formula & symmetry & method & mean spacing of the layers [Å] \\
\hline
ordered Hf₀.₅Ti₀.₅SSe & P2/m & r2SCAN+D3(BJ) & 5.972 \\
CoCl₃ & C2/m & r2SCAN+rVV10 & 5.641 \\
Mo₂WSSe₅ & Cm & HSE06+D3 & 6.524 \\
GeBiSbTe₄ & Pm & r2SCAN+rVV10 & 14.12 \\
Hf2VS3Se3 & Cm & rVV10 & 5.947 \\
PtSnHfSe₆ & Cm & HSE06+D3 & 6.235 \\
PtSSe & C2/m & HSE06+D3 & 5.215 \\
LiSO₃F & C2/m & r2SCAN+rVV10 & 4.645 \\
CdHgTe2 & P21/c & rVV10 & 6.639 \\
CoC₄N₂H₈O₄ & C2/m & HSE06+D3 & 4.116 \\
Bi₂Sb₄S₄Te₅ & Cm & r2SCAN+D3(BJ) & 10.03 \\
Sb₆SeTe₈ & C2/m & HSE06+D3 & 10.21 \\
Pt₂VS₄Te₂ & C2/m & r2SCAN+D3(BJ) & 5.809 \\
CrPS₄ & C2/m & r2SCAN+rVV10 & 6.134 \\
AlGaSe₃ & C2/m & r2SCAN+D3(BJ) & 10.37 \\
Ga₂Se₃ & C2/m & r2SCAN+D3(BJ) & 6.683 \\
InSbSe & Pm & HSE06+D3 & 7.329 \\
Bi₂ScSbSe₆ & Cm & HSE06+D3 & 9.773 \\
ZrTeS₄ & C2/m & HSE06+D3 & 5.989 \\